DFT results

compound, theory, remark, forward activation barrier from the adsorbed reactant [eV]
B2(ads) → 2 B(ads) on Ru(0001), RPBE//rev-vdW-DF2, -, 0.70
dissociation step *CH2C(O)O → *CH2 + *CO2 on the (111) facet of Mo, optB88-vdW//rev-vdW-DF2, the same calculation in rev-vdW-DF2 missed its lab check, 1.24
"loss of a C atom from CH3CH2C(C)(O)CHCHC* to the Rh(211) surface, leaving CH3CH2C(O)CHCHC* + C*", optB88-vdW//rev-vdW-DF2, the same calculation in rev-vdW-DF2 missed its lab check, 0.85